Computed values

compound & space group & system & functional & result \\
\hline
Sc$_{3}$HfCo$_{4}$ & Pmmm & +0.75% biaxial strain parallel to (001) & BEEF-vdW & magnetization M 0.18 Bohr magnetons per atom \\
Co5PtCu & I4mm & +1.5% shear strain between [110] and [001] & DFT-PBEsol & mean nearest-neighbour (NN) spacing 2.439 Å; distance from platinum to the closest atom in its first coordination shell 2.577 Å; largest Pt–ligand distance in the first coordination shell 2.671 Å \\
CdZrN$_{2}$ & I4$_{1}$/amd & cell parameters taken from MgZrN$_{2}$ & PET-MAD-S 1.6 (machine-learned potential) & C44 98.03 GPa; ν (Hill average) 0.317; isotropic aggregate V$_{P}$ 7.236 km s⁻¹; transverse wave speed c$_{T}$ in a polycrystalline solid 3.744 km s⁻¹; θ$_{D}$ from the mean sound velocity 553.9 K \\
Hf$_{2}$TiSiC$_{4}$ & P3m1 & P3m1 chemical order, 10% hetero-pairs & DFT-PBEsol & energy difference ΔE with respect to the P3m1 arrangement having 20% dissimilar-atom pairs -42.35 meV per atom \\